gaseous SeH(tBu), name: (tert-butyl)hydridoselenium by binary-encounter-Bethe (BEB) theory on G0W0 levels//ωB97X-D3(BJ) (remark: not checked against measurements) -> total EI cross section (70 eV) 16.7 Å², total EI cross section (100 eV) 15.9 Å², total EI cross section (200 eV) 12.2 Å², total EI cross section (500 eV) 6.96 Å², total EI cross section (1000 eV) 4.17 Å²
gaseous SbH(NHMe)2, name: hydridobis(methylamido)antimony by binary-encounter-Bethe (BEB) theory on G0W0 levels//ωB97X-D3(BJ) (remark: not checked against measurements) -> total EI cross section (70 eV) 16.9 Å², total EI cross section (100 eV) 16.1 Å², total EI cross section (200 eV) 12.5 Å², total EI cross section (500 eV) 7.18 Å², total EI cross section (1000 eV) 4.31 Å²
gaseous B(iPr)3, name: triisopropylborane by binary-encounter-Bethe (BEB) theory on Hartree-Fock orbitals with an ωB97M-V threshold (remark: not checked against measurements) -> total EI cross section (70 eV) 26.4 Å², total EI cross section (100 eV) 25.7 Å², total EI cross section (200 eV) 20.2 Å², total EI cross section (500 eV) 11.8 Å², total EI cross section (1000 eV) 7.12 Å²
gaseous MoCl2Br3, name: tribromodichloromolybdenum by binary-encounter-Bethe (BEB) theory on G0W0 levels//ωB97X-D3(BJ) (remark: not checked against measurements) -> total EI cross section (70 eV) 24.8 Å², total EI cross section (100 eV) 23.4 Å², total EI cross section (200 eV) 17.7 Å², total EI cross section (500 eV) 10.0 Å², total EI cross section (1000 eV) 5.99 Å²
gaseous LuI3, name: lutetium triiodide by binary-encounter-Bethe (BEB) theory on G0W0 levels//ωB97X-D3(BJ) (remark: not checked against measurements) -> total EI cross section (70 eV) 20.2 Å², total EI cross section (100 eV) 18.6 Å², total EI cross section (200 eV) 14.0 Å², total EI cross section (500 eV) 8.21 Å², total EI cross section (1000 eV) 5.13 Å²
gaseous TeH(NMe2), name: (dimethylamido)hydridotellurium by binary-encounter-Bethe (BEB) theory on G0W0 levels//ωB97X-D3(BJ) (remark: not checked against measurements) -> total EI cross section (70 eV) 14.4 Å², total EI cross section (100 eV) 13.6 Å², total EI cross section (200 eV) 10.4 Å², total EI cross section (500 eV) 5.91 Å², total EI cross section (1000 eV) 3.54 Å²
gaseous WCl5(NMe3), name: pentachloro(trimethylamine)tungsten by binary-encounter-Bethe (BEB) theory on Hartree-Fock orbitals with an ωB97M-V threshold (remark: not checked against measurements; its ionization threshold is unsure) -> total EI cross section (70 eV) 28.8 Å², total EI cross section (100 eV) 28.1 Å², total EI cross section (200 eV) 22.2 Å², total EI cross section (500 eV) 13.0 Å², total EI cross section (1000 eV) 7.83 Å²
gaseous GeMe(OMe), name: methoxo(methyl)germanium by binary-encounter-Bethe (BEB) theory on G0W0 levels//ωB97X-D3(BJ) (remark: not checked against measurements) -> total EI cross section (70 eV) 11.9 Å², total EI cross section (100 eV) 11.5 Å², total EI cross section (200 eV) 8.98 Å², total EI cross section (500 eV) 5.22 Å², total EI cross section (1000 eV) 3.15 Å²
gaseous CF2=CFCH=CH2, name: 1,1,2-trifluoro-1,3-butadiene by binary-encounter-Bethe (BEB) theory on G0W0 levels//ωB97X-D3(BJ) (remark: not checked against measurements) -> total EI cross section (70 eV) 11.1 Å², total EI cross section (100 eV) 11.5 Å², total EI cross section (200 eV) 9.93 Å², total EI cross section (500 eV) 6.27 Å², total EI cross section (1000 eV) 3.92 Å²
gaseous Pt(CO), name: carbonylplatinum by binary-encounter-Bethe (BEB) theory on G0W0 levels//ωB97X-D3(BJ) (remark: not checked against measurements) -> total EI cross section (70 eV) 10.7 Å², total EI cross section (100 eV) 10.5 Å², total EI cross section (200 eV) 8.56 Å², total EI cross section (500 eV) 5.18 Å², total EI cross section (1000 eV) 3.18 Å²
gaseous InCl2(OPh), name: dichloro(phenoxo)indium by binary-encounter-Bethe (BEB) theory on G0W0 levels//ωB97X-D3(BJ) (remark: not checked against measurements) -> total EI cross section (70 eV) 25.7 Å², total EI cross section (100 eV) 25.1 Å², total EI cross section (200 eV) 20.2 Å², total EI cross section (500 eV) 12.0 Å², total EI cross section (1000 eV) 7.34 Å²
gaseous Hdmae, name: 2-dimethylaminoethanol by binary-encounter-Bethe (BEB) theory on G0W0 levels//ωB97X-D3(BJ) (remark: not checked against measurements) -> total EI cross section (70 eV) 15.8 Å², total EI cross section (100 eV) 15.6 Å², total EI cross section (200 eV) 12.6 Å², total EI cross section (500 eV) 7.45 Å², total EI cross section (1000 eV) 4.54 Å²
gaseous GeCl2(SMe2), name: dichloro(dimethyl sulfide)germanium by binary-encounter-Bethe (BEB) theory on G0W0 levels//ωB97X-D3(BJ) (remark: not checked against measurements) -> total EI cross section (70 eV) 21.2 Å², total EI cross section (100 eV) 20.0 Å², total EI cross section (200 eV) 15.1 Å², total EI cross section (500 eV) 8.52 Å², total EI cross section (1000 eV) 5.08 Å²
gaseous APTES, name: (3-aminopropyl)triethoxysilane by binary-encounter-Bethe (BEB) theory on G0W0 levels//ωB97X-D3(BJ) (remark: not checked against measurements) -> total EI cross section (70 eV) 37.0 Å², total EI cross section (100 eV) 36.3 Å², total EI cross section (200 eV) 29.2 Å², total EI cross section (500 eV) 17.3 Å², total EI cross section (1000 eV) 10.5 Å²
gaseous RuS, name: ruthenium monosulfide by binary-encounter-Bethe (BEB) theory on G0W0 levels//ωB97X-D3(BJ) (remark: not checked against measurements) -> total EI cross section (70 eV) 11.4 Å², total EI cross section (100 eV) 10.8 Å², total EI cross section (200 eV) 8.35 Å², total EI cross section (500 eV) 4.83 Å², total EI cross section (1000 eV) 2.91 Å²
gaseous BiH, name: bismuth monohydride by binary-encounter-Bethe (BEB) theory on G0W0 levels//ωB97X-D3(BJ) (remark: not checked against measurements) -> total EI cross section (70 eV) 5.67 Å², total EI cross section (100 eV) 5.02 Å², total EI cross section (200 eV) 3.49 Å², total EI cross section (500 eV) 1.85 Å², total EI cross section (1000 eV) 1.08 Å²
gaseous P(OH)(OiPr)2, name: hydroxydiisopropoxyphosphine by binary-encounter-Bethe (BEB) theory on G0W0 levels//ωB97X-D3(BJ) (remark: not checked against measurements) -> total EI cross section (70 eV) 25.6 Å², total EI cross section (100 eV) 25.3 Å², total EI cross section (200 eV) 20.4 Å², total EI cross section (500 eV) 12.2 Å², total EI cross section (1000 eV) 7.40 Å²
gaseous Cu(hfac), name: (hexafluoroacetylacetonato)copper by binary-encounter-Bethe (BEB) theory on G0W0 levels//ωB97X-D3(BJ) (remark: not checked against measurements) -> total EI cross section (70 eV) 20.6 Å², total EI cross section (100 eV) 21.9 Å², total EI cross section (200 eV) 20.2 Å², total EI cross section (500 eV) 13.5 Å², total EI cross section (1000 eV) 8.71 Å²
gaseous iPr-amd, name: the neutral radical of the N,N'-diisopropylacetamidinato ligand by binary-encounter-Bethe (BEB) theory on G0W0 levels//ωB97X-D3(BJ) (remark: not checked against measurements) -> total EI cross section (70 eV) 26.9 Å², total EI cross section (100 eV) 26.2 Å², total EI cross section (200 eV) 20.8 Å², total EI cross section (500 eV) 12.2 Å², total EI cross section (1000 eV) 7.36 Å²
gaseous ZrH(NHMe)3, name: hydridotris(methylamido)zirconium by binary-encounter-Bethe (BEB) theory on G0W0 levels//ωB97X-D3(BJ) (remark: not checked against measurements) -> total EI cross section (70 eV) 23.3 Å², total EI cross section (100 eV) 22.5 Å², total EI cross section (200 eV) 17.8 Å², total EI cross section (500 eV) 10.4 Å², total EI cross section (1000 eV) 6.27 Å²
gaseous AgMe, name: methylsilver by binary-encounter-Bethe (BEB) theory on G0W0 levels//ωB97X-D3(BJ) (remark: not checked against measurements) -> total EI cross section (70 eV) 9.67 Å², total EI cross section (100 eV) 9.51 Å², total EI cross section (200 eV) 7.80 Å², total EI cross section (500 eV) 4.75 Å², total EI cross section (1000 eV) 2.93 Å²
gaseous As(vinyl), name: vinylarsenic by binary-encounter-Bethe (BEB) theory on G0W0 levels//ωB97X-D3(BJ) (remark: not checked against measurements) -> total EI cross section (70 eV) 9.51 Å², total EI cross section (100 eV) 8.90 Å², total EI cross section (200 eV) 6.70 Å², total EI cross section (500 eV) 3.77 Å², total EI cross section (1000 eV) 2.25 Å²
gaseous TiOCl, name: chlorooxotitanium by binary-encounter-Bethe (BEB) theory on G0W0 levels//ωB97X-D3(BJ) (remark: not checked against measurements) -> total EI cross section (70 eV) 9.19 Å², total EI cross section (100 eV) 9.04 Å², total EI cross section (200 eV) 7.35 Å², total EI cross section (500 eV) 4.42 Å², total EI cross section (1000 eV) 2.71 Å²
gaseous Si(NMe2)(OMe)3, name: (dimethylamino)trimethoxysilane by binary-encounter-Bethe (BEB) theory on G0W0 levels//ωB97X-D3(BJ) (remark: not checked against measurements) -> total EI cross section (70 eV) 25.4 Å², total EI cross section (100 eV) 25.1 Å², total EI cross section (200 eV) 20.4 Å², total EI cross section (500 eV) 12.2 Å², total EI cross section (1000 eV) 7.41 Å²
gaseous SnCl2(thf), name: dichloro(tetrahydrofuran)tin by binary-encounter-Bethe (BEB) theory on G0W0 levels//ωB97X-D3(BJ) (remark: not checked against measurements) -> total EI cross section (70 eV) 23.8 Å², total EI cross section (100 eV) 22.8 Å², total EI cross section (200 eV) 17.7 Å², total EI cross section (500 eV) 10.2 Å², total EI cross section (1000 eV) 6.13 Å²
gaseous SnH(NH2), name: amidohydridotin by binary-encounter-Bethe (BEB) theory on G0W0 levels//ωB97X-D3(BJ) (remark: not checked against measurements) -> total EI cross section (70 eV) 7.93 Å², total EI cross section (100 eV) 7.35 Å², total EI cross section (200 eV) 5.47 Å², total EI cross section (500 eV) 3.06 Å², total EI cross section (1000 eV) 1.82 Å²
gaseous GeH2Br, name: bromogermyl radical by binary-encounter-Bethe (BEB) theory on G0W0 levels//ωB97X-D3(BJ) (remark: not checked against measurements) -> total EI cross section (70 eV) 8.94 Å², total EI cross section (100 eV) 8.20 Å², total EI cross section (200 eV) 5.97 Å², total EI cross section (500 eV) 3.28 Å², total EI cross section (1000 eV) 1.93 Å²
gaseous Te(OH)(OtBu), name: (tert-butoxo)(hydroxo)tellurium by binary-encounter-Bethe (BEB) theory on Hartree-Fock orbitals with an ωB97M-V threshold (remark: not checked against measurements) -> total EI cross section (70 eV) 17.9 Å², total EI cross section (100 eV) 17.6 Å², total EI cross section (200 eV) 14.0 Å², total EI cross section (500 eV) 8.29 Å², total EI cross section (1000 eV) 5.04 Å²
gaseous RuF(OH), name: fluoro(hydroxo)ruthenium by binary-encounter-Bethe (BEB) theory on G0W0 levels//ωB97X-D3(BJ) (remark: not checked against measurements) -> total EI cross section (70 eV) 8.82 Å², total EI cross section (100 eV) 8.98 Å², total EI cross section (200 eV) 7.72 Å², total EI cross section (500 eV) 4.86 Å², total EI cross section (1000 eV) 3.03 Å²
gaseous MoF, name: molybdenum monofluoride by binary-encounter-Bethe (BEB) theory on G0W0 levels//ωB97X-D3(BJ) (remark: not checked against measurements) -> total EI cross section (70 eV) 7.55 Å², total EI cross section (100 eV) 7.42 Å², total EI cross section (200 eV) 6.09 Å², total EI cross section (500 eV) 3.71 Å², total EI cross section (1000 eV) 2.29 Å²
gaseous B(OEt), name: ethoxoboron by binary-encounter-Bethe (BEB) theory on G0W0 levels//ωB97X-D3(BJ) (remark: not checked against measurements) -> total EI cross section (70 eV) 8.93 Å², total EI cross section (100 eV) 8.77 Å², total EI cross section (200 eV) 7.05 Å², total EI cross section (500 eV) 4.19 Å², total EI cross section (1000 eV) 2.55 Å²
gaseous PMe2(tBu), name: (tert-butyl)dimethylphosphine by binary-encounter-Bethe (BEB) theory on G0W0 levels//ωB97X-D3(BJ) (remark: not checked against measurements) -> total EI cross section (70 eV) 22.5 Å², total EI cross section (100 eV) 21.5 Å², total EI cross section (200 eV) 16.6 Å², total EI cross section (500 eV) 9.54 Å², total EI cross section (1000 eV) 5.73 Å²